DFT results

DFT-PBEsol run on tetragonal CsPbBr3, +2.4% biaxial strain parallel to (001), zero out-of-plane strain finished: mean electron mass = 0.22 electron masses
EV93 run on CH4N2Se (Pmc21), +3.6% shear strain between [100] and [001] finished: mean electron mass = 2.57 electron masses
SCAN run on SnGe3O6 (R3) finished: mean electron mass = 1.33 electron masses
DFT-HSE06 run on chalcopyrite CuAlS2 (I-42d), sheared by +4.5% between the [100] and [001] axes finished: mean electron mass = 0.24 electron masses [measured: unstrained CuAlS2 (I-42d): electron mass = 0.12 m_e (single crystal, exciton reflectivity analysis)]